Simulation summary

Calculations on the reaction CH3* + H* → CH2* + H2(g) (elimination from an adsorbed fragment; the group's H leaves with the other site's H) at two neighbouring top atoms (C-CH3 and C-H) on otherwise H-covered 4H-SiC(000-1) (0.98 nm² cell) with r2SCAN+rVV10 yield a H-H distance at the transition state (a bond that the reaction forms) of 0.78 Å, a C-H distance at the transition state (a bond that the reaction breaks, shorter of two) of 2.04 Å, a C-H distance at the transition state (a bond that the reaction breaks, longer of two) of 2.23 Å and a lower bound on the transition state's imaginary frequency of 377 cm-1.
With r2SCAN+rVV10, we obtain for the reaction H* + H* → H2(g) (recombinative desorption) at the two atoms of one dimer (Si-H and Si-H) on otherwise clean Ge(001)-2×1, with its top layer of Si (2.56 nm² cell) a H-H distance at the transition state (a bond that the reaction forms) of 0.97 Å, a Si-H distance at the transition state (a bond that the reaction breaks, shorter of two) of 1.67 Å, a Si-H distance at the transition state (a bond that the reaction breaks, longer of two) of 2.04 Å and a lower bound on the transition state's imaginary frequency of 821 cm-1.
Calculations on the reaction O-SiH(NMe2)2* + H → O-SiH(NMe2)(NMeCH2)* + H2 (hydrogen abstraction by a radical; following O-H* + SiH(NMe2)3 → O-SiH(NMe2)2* + HNMe2; the grafted Si is bonded to one O of the surface) on hydroxylated (101) surface of α-cristobalite SiO₂, 4.9 OH nm⁻², all single silanols (periodic surface cell, 1.63 nm²) with r2SCAN+rVV10 yield a H-H distance at the transition state (a bond that the reaction forms) of 1.02 Å, a C-H distance at the transition state (a bond that the reaction breaks) of 1.28 Å and a lower bound on the transition state's imaginary frequency of 1058 cm-1.
With r2SCAN+rVV10, we obtain for the reaction SiH3* + H* → SiH2* + H2(g) (elimination from an adsorbed fragment; the group's H leaves with the other site's H) at two neighbouring rebonded atoms at a step's foot (Si-SiH3 and Si-H) on otherwise H-passivated Si(001)-2×1 surface with rebonded SB steps (periodic surface cell, 4.73 nm²) a H-H distance at the transition state (a bond that the reaction forms) of 0.97 Å, a Si-H distance at the transition state (a bond that the reaction breaks, shorter of two) of 1.72 Å, a Si-H distance at the transition state (a bond that the reaction breaks, longer of two) of 2.10 Å and a lower bound on the transition state's imaginary frequency of 1222 cm-1.
Calculations on the reaction H* + H* → H2(g) (recombinative desorption) at the two atoms of one dimer (Si-H and Si-H) on otherwise clean Si(001)-2×1 with one Sb atom in the nearest like top site not bonded to the site (periodic surface cell, 2.36 nm²) with r2SCAN+rVV10 yield a H-H distance at the transition state (a bond that the reaction forms) of 0.97 Å, a Si-H distance at the transition state (a bond that the reaction breaks, shorter of two) of 1.68 Å, a Si-H distance at the transition state (a bond that the reaction breaks, longer of two) of 2.08 Å and a lower bound on the transition state's imaginary frequency of 868 cm-1.
With r2SCAN+rVV10, we obtain for the reaction N-H* + SiH3(nBu) → N-SiH2(nBu)* + H2 (SiH3(nBu) = butylsilane) on a-Si₃N₄ surface bearing 4.3 NH₂ groups and 4.3 NH groups per nm² (simulation cell cross-section 1.16 nm²) (remark: one patch of a glass that a learned potential made; the slab has a lower form) a H-H distance at the transition state (a bond that the reaction forms) of 1.17 Å, a Si-N distance at the transition state (a bond that the reaction forms) of 1.85 Å, a N-H distance at the transition state (a bond that the reaction breaks) of 1.21 Å, a Si-H distance at the transition state (a bond that the reaction breaks) of 1.87 Å, a lower bound on the transition state's imaginary frequency of 1264 cm-1 and a zero-point correction to the transition-state energy (relative to the separated reactants) of -0.08 eV.
Calculations on the reaction N-AlMe2* + H → N-AlMe(CH2)* + H2 (hydrogen abstraction by a radical; following N-H* + AlMe3 → N-AlMe2* + CH4; the grafted Al is bonded to one N and one NH2 of the surface) on (10-10)-oriented AlN functionalized with a single NH₂ at every surface Al site and a single H at every surface N site (slab area 0.93 nm² per cell) with r2SCAN+rVV10 yield a H-H distance at the transition state (a bond that the reaction forms) of 0.96 Å, a C-H distance at the transition state (a bond that the reaction breaks) of 1.33 Å and a lower bound on the transition state's imaginary frequency of 1007 cm-1.
With r2SCAN+rVV10, we obtain for the reaction SiH3* + H* → SiH2* + H2(g) (elimination from an adsorbed fragment; the group's H leaves with the other site's H) at two bonded surface atoms (Ga-H and N-SiH3) on otherwise uncovered (10-10) surface of GaN (periodic surface cell, 1.32 nm²) a H-H distance at the transition state (a bond that the reaction forms) of 0.80 Å, a Si-H distance at the transition state (a bond that the reaction breaks) of 2.33 Å, a Ga-H distance at the transition state (a bond that the reaction breaks) of 2.04 Å and a lower bound on the transition state's imaginary frequency of 234 cm-1.